compound  system  method  remark  quadrupole coupling C_Q of ²H [MHz]  field-gradient asymmetry η
InGaZnO₄ in the amorphous state  H atom (neighbours Zn at 1.62 Å (which has 3 O), In at 1.91 Å (4 O); nearest O at 2.45 and 2.58 Å) at an O vacancy holding one H (charge -1; as H on metal; the missing O was bonded to 1 In, 1 Ga and 1 Zn; nearest metals Ga at 1.4 Å, In at 1.7 Å, Zn at 2.2 Å, Zn at 3.3 Å and In at 3.5 Å)  r2SCAN meta-GGA  such values missed their lab check, which had only other elements; a learned potential made the glass; metals trap two of the electrons, and in HSE06 such forms are almost never as stable as charge +1  0.093  0.02